Simulation summary

[DFT-HSE06] ordered AlAs0.2Sb0.8 in No. 160, -1.6% biaxial strain in the (0001) plane: calculated smallest direct gap = 1.151 eV
[HSE03] gamma-MoC in P-6m2, +2% biaxial strain in the (0001) plane (remark: without LO-TO splitting): ω_max(Γ) = 591 cm-1
[DFT-r2SCAN] AuCaSbSr in No. 216: lattice parameter a = 7.703 Å, theoretical density = 6.488 g cm⁻³, mean distance to the closest neighbouring atom = 3.335 Å
[DFT (LDA)] ordered Mg0.25Cd0.5Hg0.25S0.25Se0.75 in No. 6: volume = 25.8 Å³ per atom
[DFT-PBEsol] CsAg2CeCl6 in R3: theoretical density = 4.168 g cm⁻³, mean distance to the closest neighbouring atom = 2.767 Å, lattice parameter a = 7.068 Å, c-axis length = 19.38 Å, mean bond length between the Ag site and its 6 nearest neighbours = 2.723 Å
[DFT-r2SCAN] Sc2ZnSi2 in P4/mbm: DOS near E_F (about ±0.2 eV) = 0.258 states/eV per atom
[MACE-MPA-0 (machine-learned potential)] AsAu2CuSe4 in No. 121 (remark: without LO-TO splitting): ω_max(Γ) = 181 cm-1
[DFT-PBEsol] Al2CuKSe4 in No. 82: K_0 = 39 GPa
[DFT-PBEsol] ZnZr2 in No. 139: DOS near E_F (about ±0.2 eV) = 1.094 states/eV per atom, average band velocity magnitude at E_F = 3.303 10⁵ m/s, unscreened plasma energy averaged over polarisation directions = 4.490 eV, Drude plasma frequency for light polarized in the basal plane = 4.733 eV, c-axis unscreened plasma energy = 3.960 eV, ⟨ρλ⟩ (orientational average) = 9.468 10⁻¹⁶ Ω m²
[DFT-r2SCAN] CuHg2GaS4 in I-4, on the lattice of CuHg2GaSe4: calculated bandgap energy = 0.00 eV
[DFT-PBEsol] strontium dialuminate in No. 15, -1% biaxial strain in the (001) plane: low-frequency dielectric constant = 7.9
[DFT-PBEsol] LaScTe in No. 129: Voigt–Reuss–Hill shear modulus = 32.15 GPa, Young's modulus (Voigt–Reuss–Hill average) = 83.45 GPa, elastic stiffness constant C11 = 100.3 GPa, elastic stiffness constant C12 = 71.62 GPa, elastic stiffness constant C13 = 37.80 GPa, elastic stiffness constant C33 = 124.8 GPa
[DFT-r2SCAN] Rh3Ru in No. 47: theoretical density = 12.41 g cm⁻³, mean distance to the closest neighbouring atom = 2.662 Å, lattice parameter a = 2.683 Å, unit-cell edge length b = 3.805 Å, c-axis length = 5.371 Å, mean bond length between the Rh site and its 12 nearest neighbours = 2.689 Å
[DFT-HSE06] Ag3Ca2Ge4Mn in No. 21: calculated bandgap energy = 0.00 eV
[DFT (LDA)] ordered Mg0.5Hg0.5O in No. 166: electron band mass = 0.44 m_0
[DFT-HSE06] CuGeY in No. 186: volume = 19.1 Å³ per atom